Q: What does LDA give for trigonal TiSiC₂ in P3m1, trigonal ((0001) plane strained biaxially by +1%) (remark: doubtful)?
A: The ε∞ (isotropic average) is 12.91 and the static refractive index n(0) averaged over directions is 3.592.